Relaxed structures from a DFT study of As on Si's site at the Si core of the basal 90° Shockley partial in SiC (P63mc)

They can include metastable forms and reference structures, such as a clean host or a free molecule. Learned potentials proposed many of the starting structures, and made any amorphous part.

The defect in the dipole's cell (AsC448Si447, net moment 1 μB), relaxed in r2SCAN:
896
Lattice="19.5304 -20.1947 -1.4829 17.7455 20.1947 1.5496 0 0 12.3107" pbc="T T T"
C 7.012 -2.98 -0.084
Si 5.335 -2.254 -0.103
C 19.109 -17.969 -0.026
Si 20.906 -17.345 -0.03
C 20.987 -15.45 -0.007
C 15.695 -15.422 -0.005
Si 17.468 -14.8 -0.002
Si 22.779 -14.826 -0.002
C 17.501 -12.907 0.017
C 22.816 -12.92 0.023
Si 15.738 -12.275 0.019
Si 21.043 -12.285 0.022
Si 26.39 -12.312 0.045
C 10.429 -10.416 0.026
C 15.737 -10.396 0.035
C 21.053 -10.39 0.039
Si 13.963 -9.779 0.036
Si 19.273 -9.759 0.041
Si 24.62 -9.745 0.047
C 8.648 -7.953 0.006
Si 10.42 -7.358 0.038
C 31.816 -5.318 0.031
Si 6.936 -4.853 -0.032
Si 28.183 -4.571 0.042
C 33.743 -2.813 0.002
C 28.178 -2.587 0.02
Si 31.976 -2.15 -0.007
C 26.4 -10.394 0.05
C 13.941 -7.901 0.052
C 19.25 -7.863 0.059
C 24.617 -7.828 0.06
C 29.974 -7.823 0.052
Si 15.696 -7.259 0.06
Si 21.022 -7.23 0.062
Si 26.4 -7.174 0.062
C 10.412 -5.509 0.062
C 15.643 -5.375 0.083
C 20.967 -5.339 0.081
C 26.385 -5.251 0.072
Si 12.138 -4.819 0.084
Si 17.39 -4.727 0.086
Si 22.736 -4.692 0.085
C 12.083 -2.934 0.131
C 17.274 -2.835 0.108
C 22.616 -2.799 0.109
Si 15.479 -2.219 0.12
Si 20.788 -2.187 0.107
Si 26.218 -2.067 0.105
C 15.251 -0.334 0.147
C 20.565 -0.304 0.124
Si 18.762 0.323 0.12
Si 24.034 0.366 0.148
Si 10.32 -2.408 0.156
C 25.828 -0.215 0.209
Si 13.424 0.279 0.195
C 9.896 -0.574 0.452
C 8.309 -0.559 1.1
C 4.439 -2.876 1.448
Si 7.891 -2.392 1.441
C 2.934 -0.318 1.416
C 29.72 -0.209 1.434
Si 4.761 0.293 1.367
C 4.94 2.184 1.431
Si 6.779 2.769 1.438
Si 18.252 -17.332 1.516
C 23.659 -15.47 1.532
C 18.332 -15.44 1.533
Si 14.837 -14.776 1.538
Si 20.114 -14.811 1.536
Si 7.767 -7.351 1.538
C 7.78 -5.495 1.521
C 31.015 -2.766 1.545
Si 2.716 -2.214 1.453
Si 34.677 -2.186 1.535
Si 29.228 -2.065 1.537
C 34.892 -0.292 1.507
Si 36.692 0.333 1.511
Si 31.471 0.389 1.477
C 31.6 2.278 1.521
Si 33.373 2.885 1.527
C 6.821 4.678 1.494
Si 10.43 10.44 1.543
C 15.801 12.309 1.531
C 21.101 12.282 1.534
Si 17.586 12.931 1.528
Si 22.872 12.886 1.535
Si 12.244 12.974 1.53
C 17.647 14.824 1.508
C 22.91 14.763 1.512
Si 14.104 15.484 1.508
Si 19.438 15.451 1.502
C 19.558 17.349 1.472
Si 17.815 17.995 1.475
C 14.859 -12.893 1.555
C 20.153 -12.912 1.557
C 25.489 -12.944 1.576
Si 13.093 -12.271 1.557
Si 18.385 -12.282 1.559
Si 23.714 -12.293 1.567
C 13.088 -10.406 1.571
C 18.389 -10.393 1.576
C 23.726 -10.388 1.582
Si 11.313 -9.807 1.568
Si 16.614 -9.765 1.578
Si 21.943 -9.753 1.582
Si 27.292 -9.745 1.592
C 11.302 -7.946 1.578
C 16.588 -7.875 1.596
C 21.928 -7.849 1.598
C 27.297 -7.816 1.598
Si 13.053 -7.298 1.593
Si 18.351 -7.243 1.601
Si 23.707 -7.207 1.602
Si 29.081 -7.169 1.59
C 13.018 -5.425 1.619
C 18.293 -5.355 1.621
C 23.666 -5.308 1.618
C 29.097 -5.233 1.58
Si 9.542 -4.918 1.602
Si 14.751 -4.752 1.627
Si 20.052 -4.714 1.624
Si 30.932 -4.664 1.57
Si 25.447 -4.64 1.62
C 19.93 -2.821 1.643
C 25.353 -2.74 1.647
Si 18.122 -2.202 1.647
Si 23.486 -2.155 1.649
C 10.509 2.086 1.647
C 15.935 2.202 1.645
C 21.247 2.229 1.633
C 26.437 2.386 1.622
Si 12.302 2.77 1.645
Si 17.698 2.837 1.633
Si 22.986 2.874 1.63
Si 28.162 3.035 1.554
C 12.236 4.673 1.602
C 17.613 4.726 1.606
C 22.921 4.759 1.602
C 28.181 4.876 1.553
Si 8.627 5.289 1.56
Si 14.02 5.332 1.6
Si 19.378 5.365 1.601
Si 24.664 5.427 1.592
Si 29.952 5.454 1.551
C 8.637 7.221 1.554
C 13.992 7.24 1.577
C 19.339 7.258 1.58
C 24.643 7.298 1.577
C 29.956 7.321 1.565
Si 12.204 7.866 1.568
Si 17.558 7.879 1.576
Si 22.869 7.892 1.577
Si 28.18 7.921 1.568
C 12.207 9.779 1.55
C 17.551 9.771 1.556
C 22.857 9.765 1.561
Si 15.777 10.407 1.551
Si 21.089 10.396 1.555
Si 26.397 10.379 1.566
C 9.558 -3.088 1.666
C 14.649 -2.86 1.657
Si 12.866 -2.26 1.679
C 17.913 -0.317 1.66
C 23.218 -0.279 1.686
Si 16.101 0.309 1.676
Si 21.415 0.338 1.661
C 12.575 -0.377 1.761
Si 26.648 0.532 1.795
Si 10.704 0.186 1.891
Si 7.493 0.207 2.748
C 5.621 -0.36 2.877
Si 28.847 0.547 2.883
Si 20.905 -17.345 3.048
Si 6.936 -4.853 3.045
C 7.012 -2.98 2.993
Si 5.335 -2.254 2.975
C 32.271 -0.265 3.024
Si 2.078 0.321 2.965
Si 34.058 0.348 3.049
C 7.686 2.106 2.968
C 2.245 2.213 2.986
Si 4.058 2.827 2.979
Si 5.932 5.334 3.034
C 14.979 14.84 3.049
C 20.291 14.807 3.046
Si 22.072 15.422 3.042
Si 16.782 15.464 3.044
C 16.901 17.362 3.02
C 19.109 -17.97 3.053
C 20.987 -15.451 3.071
C 15.692 -15.424 3.073
Si 17.466 -14.801 3.075
Si 22.779 -14.826 3.075
C 17.501 -12.908 3.094
C 22.816 -12.92 3.1
Si 15.738 -12.276 3.097
Si 21.043 -12.285 3.099
Si 26.39 -12.312 3.122
C 10.429 -10.417 3.104
C 15.736 -10.397 3.113
C 21.053 -10.39 3.117
C 26.4 -10.394 3.128
Si 13.963 -9.779 3.114
Si 19.273 -9.759 3.119
Si 24.62 -9.746 3.125
C 8.648 -7.953 3.083
C 13.941 -7.901 3.13
C 19.25 -7.863 3.136
C 24.616 -7.829 3.138
C 29.974 -7.823 3.13
Si 10.42 -7.358 3.116
Si 15.695 -7.259 3.138
Si 21.022 -7.23 3.14
Si 26.4 -7.175 3.139
C 10.412 -5.509 3.139
C 26.385 -5.253 3.15
C 31.817 -5.319 3.111
Si 28.182 -4.575 3.119
C 33.746 -2.814 3.081
C 28.177 -2.602 3.093
Si 31.982 -2.151 3.074
C 34.215 2.24 3.064
C 29.013 2.399 3.063
Si 9.545 2.693 3.138
Si 30.774 2.944 3.065
C 9.528 4.628 3.117
C 14.934 4.711 3.145
C 20.274 4.737 3.143
C 25.547 4.827 3.131
C 30.816 4.817 3.084
Si 11.32 5.298 3.131
Si 16.708 5.354 3.14
Si 22.03 5.38 3.138
Si 27.299 5.468 3.101
C 11.311 7.222 3.109
C 16.671 7.252 3.118
C 21.996 7.266 3.118
C 27.295 7.327 3.105
Si 9.531 7.867 3.094
Si 14.885 7.873 3.113
Si 20.22 7.883 3.115
Si 25.519 7.911 3.113
C 9.538 9.791 3.082
C 14.883 9.773 3.093
C 20.208 9.767 3.097
C 25.511 9.772 3.106
Si 13.106 10.417 3.087
Si 18.439 10.403 3.092
Si 23.738 10.385 3.098
C 13.128 12.329 3.071
C 18.459 12.299 3.071
C 23.74 12.258 3.079
Si 14.922 12.944 3.068
Si 20.235 12.918 3.069
C 15.643 -5.376 3.161
C 20.967 -5.339 3.158
Si 12.138 -4.819 3.162
Si 17.39 -4.728 3.164
Si 22.736 -4.692 3.162
C 12.083 -2.934 3.208
C 17.273 -2.836 3.185
C 22.618 -2.799 3.184
Si 10.32 -2.408 3.233
Si 15.478 -2.219 3.197
Si 20.79 -2.187 3.182
Si 26.226 -2.07 3.189
C 15.25 -0.334 3.224
C 20.57 -0.304 3.196
Si 18.764 0.322 3.194
Si 24.05 0.368 3.236
C 13.243 2.171 3.196
C 18.602 2.215 3.174
C 23.867 2.259 3.173
Si 15.017 2.819 3.179
Si 20.354 2.851 3.168
Si 25.572 2.962 3.161
C 25.85 -0.216 3.316
Si 13.424 0.279 3.272
C 9.896 -0.574 3.529
C 8.309 -0.559 4.178
C 29.639 -0.195 4.444
Si 4.762 0.293 4.445
C 4.439 -2.876 4.526
Si 7.891 -2.392 4.519
Si 2.716 -2.214 4.531
C 2.934 -0.318 4.494
Si 31.425 0.385 4.54
C 4.94 2.184 4.509
Si 6.779 2.769 4.516
C 19.558 17.349 4.55
C 18.012 19.891 4.532
Si 18.248 -17.333 4.593
C 23.659 -15.47 4.61
C 18.331 -15.441 4.611
Si 14.834 -14.778 4.615
Si 20.112 -14.812 4.613
C 14.858 -12.895 4.632
C 20.152 -12.913 4.634
Si 13.092 -12.273 4.635
Si 18.384 -12.283 4.636
Si 23.714 -12.294 4.645
C 13.088 -10.407 4.649
Si 11.313 -9.808 4.646
Si 7.767 -7.352 4.616
C 7.78 -5.496 4.599
Si 30.928 -4.66 4.647
C 31.005 -2.759 4.621
Si 34.677 -2.186 4.615
Si 29.214 -2.05 4.6
C 34.892 -0.292 4.591
Si 36.692 0.333 4.592
C 31.592 2.274 4.596
Si 33.365 2.882 4.604
Si 28.166 3.02 4.619
C 6.821 4.677 4.572
C 28.179 4.869 4.628
Si 8.627 5.289 4.638
Si 29.949 5.45 4.627
C 8.637 7.221 4.632
C 29.955 7.319 4.643
Si 12.204 7.865 4.646
Si 28.18 7.921 4.646
C 12.207 9.779 4.628
C 17.551 9.771 4.634
C 22.857 9.765 4.639
Si 10.43 10.44 4.621
Si 15.777 10.407 4.629
Si 21.089 10.396 4.633
Si 26.397 10.379 4.644
C 15.801 12.309 4.61
C 21.101 12.283 4.612
Si 17.586 12.931 4.606
Si 22.872 12.886 4.613
Si 12.244 12.974 4.609
C 17.647 14.824 4.586
C 22.91 14.763 4.589
Si 14.105 15.483 4.586
Si 19.438 15.451 4.58
Si 17.816 17.995 4.554
C 25.489 -12.944 4.654
C 18.389 -10.394 4.654
C 23.726 -10.388 4.659
Si 16.614 -9.765 4.656
Si 21.943 -9.754 4.66
Si 27.292 -9.745 4.67
C 11.302 -7.946 4.655
C 16.587 -7.875 4.674
C 21.928 -7.85 4.676
C 27.297 -7.817 4.675
Si 13.053 -7.298 4.671
Si 18.351 -7.243 4.678
Si 23.707 -7.208 4.679
Si 29.081 -7.169 4.668
C 13.018 -5.425 4.696
C 18.293 -5.355 4.698
C 23.665 -5.31 4.695
C 29.095 -5.234 4.658
Si 9.542 -4.918 4.679
Si 14.751 -4.752 4.704
Si 20.051 -4.714 4.7
Si 25.445 -4.643 4.697
C 9.558 -3.088 4.744
C 14.649 -2.86 4.735
C 19.929 -2.822 4.718
C 25.349 -2.744 4.724
Si 18.121 -2.201 4.723
Si 23.483 -2.156 4.725
C 17.912 -0.317 4.734
Si 21.411 0.338 4.736
C 10.509 2.086 4.725
C 15.935 2.202 4.722
C 21.245 2.229 4.71
C 26.43 2.387 4.704
Si 12.302 2.77 4.723
Si 17.697 2.837 4.709
Si 22.984 2.875 4.707
C 12.236 4.673 4.68
C 17.613 4.726 4.683
C 22.92 4.759 4.68
Si 14.02 5.332 4.678
Si 19.378 5.365 4.678
Si 24.663 5.428 4.669
C 13.992 7.24 4.654
C 19.339 7.258 4.657
C 24.643 7.299 4.654
Si 17.558 7.879 4.653
Si 22.869 7.893 4.654
Si 12.866 -2.26 4.757
C 12.575 -0.377 4.838
C 23.211 -0.279 4.761
Si 16.101 0.309 4.752
Si 26.623 0.539 4.918
Si 10.704 0.186 4.968
Si 7.493 0.207 5.825
Si 28.822 0.544 5.94
C 5.622 -0.36 5.955
Si 2.078 0.321 6.043
C 7.686 2.106 6.045
C 19.106 -17.97 6.129
Si 20.904 -17.345 6.125
C 20.986 -15.451 6.148
Si 6.936 -4.853 6.123
C 7.013 -2.98 6.071
Si 5.335 -2.254 6.053
Si 31.97 -2.149 6.15
C 32.238 -0.262 6.094
Si 34.038 0.349 6.123
C 2.244 2.213 6.064
C 34.208 2.239 6.141
C 29.008 2.394 6.137
Si 4.058 2.827 6.056
Si 30.767 2.941 6.14
Si 5.932 5.334 6.112
C 13.128 12.329 6.15
C 18.459 12.299 6.149
Si 14.922 12.944 6.146
Si 20.235 12.918 6.147
C 14.979 14.84 6.128
C 20.291 14.807 6.124
Si 22.072 15.422 6.12
Si 16.782 15.464 6.122
C 16.901 17.362 6.099
C 15.69 -15.426 6.15
Si 17.464 -14.802 6.153
Si 22.778 -14.826 6.153
C 17.5 -12.908 6.172
C 22.816 -12.92 6.178
Si 15.737 -12.277 6.174
Si 21.043 -12.286 6.177
Si 26.39 -12.313 6.2
C 10.429 -10.417 6.182
C 15.736 -10.397 6.191
C 21.052 -10.391 6.195
C 26.4 -10.395 6.205
Si 13.963 -9.78 6.191
Si 19.272 -9.76 6.196
Si 24.62 -9.746 6.202
C 8.648 -7.953 6.161
C 13.941 -7.901 6.208
C 19.249 -7.864 6.214
C 24.616 -7.829 6.215
C 29.974 -7.823 6.208
Si 10.42 -7.358 6.194
Si 15.696 -7.259 6.215
Si 21.021 -7.23 6.218
Si 26.399 -7.176 6.217
C 10.412 -5.509 6.217
C 15.643 -5.375 6.238
C 20.966 -5.339 6.235
C 26.383 -5.255 6.227
C 31.815 -5.316 6.188
Si 12.138 -4.819 6.239
Si 17.39 -4.727 6.241
Si 22.735 -4.693 6.239
Si 28.179 -4.572 6.194
C 33.739 -2.811 6.158
C 28.168 -2.598 6.168
Si 9.545 2.693 6.216
Si 20.352 2.851 6.244
Si 25.565 2.967 6.239
C 9.528 4.628 6.195
C 14.934 4.711 6.223
C 20.273 4.738 6.221
C 25.544 4.83 6.209
C 30.813 4.815 6.161
Si 11.32 5.298 6.209
Si 16.708 5.354 6.218
Si 22.029 5.381 6.215
Si 27.3 5.464 6.176
C 11.311 7.222 6.187
C 16.671 7.252 6.195
C 21.995 7.267 6.196
C 27.295 7.325 6.183
Si 9.531 7.867 6.171
Si 14.885 7.873 6.19
Si 20.219 7.883 6.193
Si 25.519 7.91 6.19
C 9.538 9.79 6.16
C 14.883 9.773 6.171
C 20.208 9.767 6.175
C 25.511 9.771 6.184
Si 13.106 10.417 6.165
Si 18.439 10.403 6.169
Si 23.738 10.384 6.175
C 23.74 12.258 6.157
C 12.083 -2.934 6.286
C 17.274 -2.835 6.262
C 22.614 -2.8 6.259
Si 10.32 -2.408 6.311
Si 15.479 -2.219 6.275
Si 20.786 -2.187 6.258
Si 26.216 -2.074 6.267
C 15.25 -0.334 6.301
C 20.56 -0.304 6.269
Si 13.425 0.279 6.35
Si 18.759 0.323 6.269
Si 24.026 0.367 6.316
C 13.243 2.171 6.274
C 18.6 2.215 6.251
C 23.86 2.259 6.251
Si 15.017 2.818 6.256
C 25.812 -0.224 6.402
C 9.896 -0.574 6.607
C 8.31 -0.559 7.256
C 29.607 -0.188 7.533
Si 4.762 0.293 7.522
C 4.44 -2.876 7.604
Si 7.891 -2.392 7.597
Si 2.717 -2.214 7.609
C 2.935 -0.318 7.572
Si 31.401 0.386 7.62
C 4.941 2.184 7.587
Si 6.779 2.768 7.594
C 6.821 4.677 7.649
C 19.558 17.349 7.628
Si 17.815 17.995 7.632
C 18.013 19.891 7.611
Si 18.248 -17.333 7.67
C 23.659 -15.47 7.688
C 18.33 -15.441 7.688
Si 14.834 -14.778 7.692
Si 20.112 -14.812 7.69
C 14.857 -12.895 7.71
C 20.152 -12.913 7.712
C 25.489 -12.944 7.732
Si 13.092 -12.273 7.712
Si 18.384 -12.283 7.714
Si 23.713 -12.294 7.722
C 13.088 -10.407 7.726
C 18.389 -10.394 7.731
C 23.726 -10.388 7.737
Si 11.313 -9.808 7.723
Si 16.614 -9.765 7.733
Si 21.942 -9.754 7.737
Si 27.292 -9.745 7.748
C 11.302 -7.946 7.733
Si 7.767 -7.352 7.694
Si 13.053 -7.298 7.748
Si 29.08 -7.168 7.745
C 7.78 -5.496 7.676
C 29.092 -5.233 7.735
Si 30.925 -4.658 7.724
C 30.998 -2.757 7.698
Si 34.673 -2.186 7.691
Si 29.204 -2.046 7.676
C 34.881 -0.292 7.664
Si 36.686 0.333 7.667
C 31.586 2.274 7.673
Si 33.361 2.881 7.681
Si 28.163 3.014 7.693
C 28.178 4.864 7.706
Si 8.627 5.289 7.716
Si 24.662 5.429 7.746
Si 29.948 5.448 7.704
C 8.637 7.221 7.71
C 13.992 7.24 7.732
C 19.339 7.258 7.735
C 24.642 7.299 7.732
C 29.954 7.318 7.72
Si 12.204 7.865 7.724
Si 17.558 7.879 7.731
Si 22.868 7.893 7.732
Si 28.18 7.919 7.723
C 12.207 9.779 7.706
C 17.551 9.771 7.712
C 22.857 9.765 7.717
Si 10.43 10.44 7.699
Si 15.777 10.407 7.706
Si 21.089 10.396 7.71
Si 26.397 10.378 7.722
C 15.801 12.309 7.688
C 21.101 12.283 7.69
Si 17.586 12.931 7.684
Si 22.872 12.886 7.69
Si 12.243 12.975 7.686
C 17.647 14.824 7.664
C 22.91 14.763 7.667
Si 14.102 15.485 7.664
Si 19.438 15.451 7.658
C 16.587 -7.875 7.751
C 21.927 -7.851 7.754
C 27.296 -7.817 7.753
Si 18.351 -7.243 7.756
Si 23.705 -7.209 7.757
C 13.018 -5.425 7.774
C 18.293 -5.355 7.776
C 23.662 -5.311 7.773
Si 9.543 -4.918 7.757
Si 14.751 -4.752 7.782
Si 20.051 -4.713 7.778
Si 25.441 -4.647 7.773
C 9.558 -3.088 7.821
C 14.65 -2.859 7.812
C 19.929 -2.821 7.797
C 25.34 -2.751 7.798
Si 12.866 -2.26 7.834
Si 18.121 -2.201 7.801
Si 23.473 -2.156 7.801
C 17.912 -0.316 7.813
C 23.178 -0.282 7.831
Si 16.101 0.309 7.83
Si 21.393 0.337 7.811
C 10.509 2.086 7.803
C 15.934 2.202 7.8
C 21.24 2.23 7.787
C 26.424 2.386 7.778
Si 12.303 2.77 7.8
Si 17.697 2.837 7.787
Si 22.979 2.877 7.784
C 12.236 4.673 7.758
C 17.613 4.726 7.761
C 22.918 4.761 7.757
Si 14.02 5.332 7.756
Si 19.377 5.365 7.756
C 12.575 -0.377 7.916
Si 10.704 0.186 8.046
Si 26.591 0.531 7.982
Si 7.494 0.207 8.903
C 5.622 -0.36 9.032
Si 28.776 0.544 9.045
C 7.013 -2.98 9.149
Si 5.335 -2.254 9.13
Si 2.077 0.321 9.119
C 7.686 2.106 9.123
C 2.244 2.213 9.141
Si 4.058 2.827 9.134
C 19.107 -17.97 9.206
Si 20.905 -17.345 9.202
C 20.986 -15.451 9.225
C 15.691 -15.424 9.228
Si 17.465 -14.801 9.23
Si 22.778 -14.826 9.23
C 17.501 -12.908 9.249
C 8.648 -7.953 9.239
Si 6.936 -4.853 9.2
C 33.738 -2.811 9.235
C 28.164 -2.595 9.246
Si 31.969 -2.15 9.225
C 32.23 -0.262 9.171
Si 34.035 0.348 9.198
C 34.207 2.239 9.217
C 29.006 2.393 9.216
Si 30.765 2.939 9.216
C 30.812 4.814 9.239
Si 5.932 5.334 9.19
Si 9.531 7.867 9.249
C 9.537 9.791 9.238
C 14.883 9.773 9.248
Si 13.106 10.417 9.242
Si 18.439 10.403 9.247
C 13.128 12.329 9.227
C 18.459 12.299 9.226
C 23.74 12.258 9.234
Si 14.921 12.945 9.223
Si 20.236 12.918 9.224
C 14.978 14.841 9.205
C 20.291 14.807 9.202
Si 22.072 15.421 9.197
Si 16.781 15.465 9.199
C 16.899 17.363 9.176
C 22.816 -12.92 9.256
Si 15.738 -12.276 9.251
Si 21.043 -12.286 9.255
Si 26.39 -12.313 9.278
C 10.429 -10.417 9.259
C 15.736 -10.397 9.268
C 21.052 -10.39 9.272
C 26.4 -10.394 9.283
Si 13.963 -9.779 9.268
Si 19.272 -9.76 9.274
Si 24.62 -9.746 9.28
C 13.941 -7.901 9.285
C 19.249 -7.863 9.292
C 24.615 -7.829 9.293
C 29.973 -7.822 9.285
Si 10.42 -7.358 9.271
Si 15.696 -7.259 9.293
Si 21.021 -7.23 9.295
Si 26.399 -7.175 9.294
C 10.412 -5.509 9.295
C 15.643 -5.375 9.316
C 20.966 -5.339 9.313
C 26.382 -5.254 9.305
C 31.814 -5.316 9.265
Si 12.138 -4.819 9.317
Si 17.391 -4.727 9.319
Si 22.735 -4.693 9.317
Si 28.176 -4.572 9.271
C 17.274 -2.835 9.34
C 22.613 -2.8 9.339
Si 20.785 -2.186 9.338
Si 26.201 -2.076 9.338
C 18.599 2.215 9.33
C 23.855 2.26 9.327
Si 9.545 2.693 9.294
Si 15.017 2.818 9.335
Si 20.351 2.851 9.324
Si 25.562 2.967 9.31
C 9.528 4.628 9.273
C 14.934 4.711 9.301
C 20.273 4.738 9.299
C 25.544 4.828 9.287
Si 11.32 5.298 9.287
Si 16.708 5.354 9.296
Si 22.028 5.381 9.294
Si 27.299 5.464 9.252
C 11.311 7.221 9.265
C 16.671 7.252 9.273
C 21.995 7.267 9.274
C 27.295 7.324 9.26
Si 14.885 7.873 9.268
Si 20.219 7.883 9.271
Si 25.519 7.91 9.268
C 20.208 9.767 9.252
C 25.511 9.771 9.261
Si 23.738 10.384 9.253
C 12.083 -2.934 9.364
Si 10.32 -2.408 9.389
Si 15.479 -2.218 9.353
C 15.251 -0.333 9.38
C 20.559 -0.303 9.352
C 25.746 -0.236 9.439
Si 13.425 0.279 9.428
Si 18.758 0.323 9.35
Si 23.988 0.365 9.378
C 13.243 2.171 9.352
C 9.896 -0.574 9.685
C 8.31 -0.559 10.333
C 2.934 -0.318 10.648
C 29.629 -0.193 10.616
Si 4.762 0.293 10.6
Si 18.251 -17.332 10.748
C 4.439 -2.876 10.681
Si 7.891 -2.392 10.674
Si 2.716 -2.214 10.686
C 34.887 -0.292 10.737
Si 36.689 0.333 10.742
Si 31.42 0.391 10.706
C 4.94 2.184 10.664
Si 6.779 2.768 10.671
C 6.821 4.677 10.727
C 17.647 14.824 10.741
C 22.91 14.763 10.745
Si 14.101 15.485 10.741
Si 19.437 15.451 10.735
C 19.558 17.349 10.705
Si 17.815 17.995 10.708
C 18.012 19.891 10.685
C 23.659 -15.47 10.765
C 18.332 -15.44 10.766
Si 14.838 -14.774 10.77
Si 20.113 -14.811 10.768
C 14.859 -12.893 10.788
C 20.153 -12.912 10.79
C 25.489 -12.944 10.809
Si 13.093 -12.272 10.79
Si 18.385 -12.282 10.791
Si 23.714 -12.293 10.8
C 13.088 -10.406 10.804
C 18.389 -10.394 10.809
C 23.726 -10.388 10.815
Si 11.313 -9.807 10.801
Si 16.614 -9.764 10.811
Si 21.942 -9.754 10.815
Si 27.292 -9.745 10.825
C 11.302 -7.946 10.811
C 16.588 -7.875 10.829
C 21.927 -7.85 10.831
C 27.296 -7.816 10.831
Si 7.767 -7.351 10.771
Si 13.053 -7.298 10.826
Si 18.351 -7.242 10.834
Si 23.706 -7.208 10.835
Si 29.08 -7.168 10.823
C 7.78 -5.496 10.754
C 29.093 -5.231 10.813
Si 9.543 -4.918 10.835
Si 30.927 -4.66 10.801
C 31.002 -2.758 10.775
Si 34.674 -2.186 10.767
Si 29.207 -2.061 10.755
C 31.59 2.276 10.751
Si 33.366 2.882 10.758
Si 28.164 3.023 10.759
C 12.236 4.673 10.835
C 17.613 4.726 10.839
C 22.919 4.76 10.836
C 28.178 4.867 10.786
Si 8.627 5.289 10.793
Si 14.02 5.332 10.833
Si 19.377 5.365 10.834
Si 24.662 5.428 10.825
Si 29.95 5.45 10.782
C 8.637 7.221 10.787
C 13.992 7.24 10.81
C 19.339 7.258 10.813
C 24.643 7.298 10.81
C 29.954 7.318 10.798
Si 12.204 7.866 10.801
Si 17.558 7.879 10.809
Si 22.869 7.893 10.81
Si 28.18 7.92 10.8
C 12.207 9.779 10.783
C 17.551 9.771 10.789
C 22.857 9.765 10.795
Si 10.43 10.441 10.776
Si 15.777 10.407 10.784
Si 21.089 10.396 10.788
Si 26.397 10.379 10.799
C 15.801 12.31 10.765
C 21.101 12.282 10.767
Si 17.586 12.931 10.762
Si 22.872 12.886 10.768
Si 12.243 12.976 10.763
C 13.018 -5.425 10.852
C 18.293 -5.355 10.854
C 23.663 -5.31 10.851
Si 14.751 -4.752 10.86
Si 20.052 -4.713 10.857
Si 25.443 -4.644 10.853
C 9.558 -3.088 10.899
C 14.65 -2.86 10.89
C 19.93 -2.821 10.876
C 25.344 -2.747 10.88
Si 12.866 -2.26 10.912
Si 18.122 -2.201 10.88
Si 23.476 -2.155 10.881
C 17.913 -0.316 10.893
C 23.186 -0.28 10.92
Si 16.101 0.309 10.909
Si 21.398 0.337 10.895
C 10.509 2.086 10.88
C 15.934 2.202 10.878
C 21.242 2.229 10.867
C 26.432 2.379 10.852
Si 12.303 2.77 10.878
Si 17.697 2.837 10.866
Si 22.981 2.876 10.863
C 12.575 -0.377 10.994
Si 26.534 0.525 10.959
Si 10.704 0.186 11.124
Si 7.493 0.207 11.981
C 5.622 -0.36 12.11
C 32.257 -0.263 12.245
Si 2.077 0.321 12.196
As 28.756 0.522 12.199
C 7.686 2.106 12.201
C 2.244 2.213 12.219
Si 4.058 2.827 12.211
Si 34.051 0.348 12.274
C 34.213 2.24 12.295
C 29.021 2.435 12.299
Si 30.789 2.95 12.297
C 30.817 4.82 12.318
Si 5.932 5.334 12.267
Si 27.299 5.467 12.332
C 11.311 7.222 12.342
C 27.295 7.326 12.338
Si 9.531 7.867 12.327
Si 14.885 7.873 12.346
Si 20.219 7.883 12.349
Si 25.519 7.911 12.346
C 9.537 9.791 12.316
C 14.883 9.773 12.326
C 20.208 9.767 12.33
C 25.511 9.772 12.339
Si 13.106 10.417 12.32
Si 18.439 10.403 12.325
Si 23.738 10.385 12.331
C 13.128 12.329 12.304
C 18.459 12.299 12.304
C 23.74 12.258 12.312
Si 14.922 12.944 12.3
Si 20.236 12.918 12.302
C 14.979 14.841 12.282
C 20.291 14.807 12.279
Si 22.072 15.422 12.275
Si 16.782 15.465 12.277
C 16.9 17.363 12.253
C 13.243 2.171 12.429
C 18.601 2.215 12.408
C 23.864 2.258 12.404
Si 9.545 2.693 12.371
Si 15.017 2.819 12.412
Si 20.353 2.851 12.402
Si 25.57 2.962 12.395
C 9.528 4.628 12.35
C 14.934 4.711 12.378
C 20.274 4.737 12.377
C 25.547 4.826 12.364
Si 11.32 5.298 12.364
Si 16.708 5.354 12.373
Si 22.029 5.38 12.372
C 16.671 7.252 12.351
C 21.995 7.266 12.352
C 18.012 19.891 13.762
